Computed values

Ta<sub>4</sub>Ba<sub>3</sub>O<sub>12</sub> (Im-3m, No. 229), Bi<sub>Ta</sub> center, 1 of 8 replaced by DFT-HSE06 -> density of states within about 0.4 eV of the Fermi energy 0.080 states/eV per atom
HgCu<sub>2</sub>GeS<sub>3</sub>Se (Cm, No. 8), In<sub>Hg</sub> center, 1 of 4 replaced by HSEsol (remark: doubtful) -> net spin magnetization integrated over the cell 0.000 Bohr magnetons, maximum local spin moment 0.000 Bohr magnetons
In<sub>3</sub>AgRh<sub>2</sub>La<sub>3</sub> (P31m, No. 157), neutral La<sub>In</sub> center, 27-site supercell, all Δμ = 0 relative to the elemental phases by DFT-PBEsol -> E<sub>f</sub> 0.6 eV
MoW<sub>2</sub>S<sub>6</sub> (Cm, No. 8), 2D sheet, 2-layer-thick film by GLLB-SC -> calculated energy gap 1.7 eV
SnPb<sub>2</sub>STe<sub>2</sub>(11-20) slab (P-3m1, No. 164), 8.8 Å slab by HSEsol -> ionization energy 4.8 eV
Al<sub>4</sub>NiRh<sub>3</sub> (P4/mmm, No. 123), Co<sub>Rh</sub> center (14-fold site), 1 of 12 replaced by r²SCAN+rVV10 -> density of states within about 0.4 eV of the Fermi energy 0.359 states/eV per atom
AlWO<sub>4</sub> (Cmmm, No. 65), B<sub>O</sub> center (next to 1 Al and 2 W), 6.25% B substitution by DFT-HSE06 (remark: doubtful: the cell isn't fully relaxed) -> density of states within about 0.4 eV of the Fermi energy 0.113 states/eV per atom
CoVSi(11-20) slab (P6<sub>3</sub>mc, No. 186), 7.7 Å slab by r²SCAN-L -> density of states within about 0.2 eV of the Fermi energy 1.031 states/eV per atom
Mg2CdSe3 (Cc) by DFT (LDA) -> calculated minimum direct band gap 1.774 eV
monoclinic nickel tungstate, Li<sub>Ni</sub> center, 1 of 4 replaced by DFT-r2SCAN (remark: not the ground state) -> lattice parameter a 4.566 angstrom, cell length b 5.649 angstrom, length of lattice vector c 4.880 angstrom, doped-site bond distance d<sub>avg</sub>, averaged over the 6 nearest neighbours 2.103 angstrom, relative change in volume per atom -1.040 %
V<sub>2</sub>Ta<sub>5</sub>C<sub>7</sub> (R-3m, No. 166), P<sub>C</sub> center (site 4 of 4), 14.3% P substitution by DFT-PBEsol -> density of states within about 0.4 eV of the Fermi energy 0.434 states/eV per atom
CdPb<sub>2</sub>S<sub>3</sub>(001) slab (Cmcm, No. 63), 8.7 Å slab by r²SCAN+SOC -> E<sub>vac</sub> − E<sub>CBM</sub> 3.9 eV